We ran RPBE on a single In adatom at a B step (with a triangular microfacet) of Zn(0001) (remark: the same calculation in r2SCAN+rVV10 missed its lab check on barriers) and found that its diffusion barrier for hopping along the lower step edge is 0.048 eV, its hopping barrier for interlayer transport down the step, measured from the upper-edge site is 0.155 eV and its activation energy for step descent via the exchange mechanism, starting at the upper edge is 0.173 eV.
We ran r2SCAN+rVV10 on a single Al adatom at an A step (with a square microfacet) of Ti(0001) (remark: this method missed its lab check on barriers) and found that its diffusion barrier for hopping along the lower step edge is 0.427 eV, its hopping barrier for interlayer transport down the step, measured from the upper-edge site is 1.105 eV and its activation energy for step descent via the exchange mechanism, starting at the upper edge is 0.198 eV.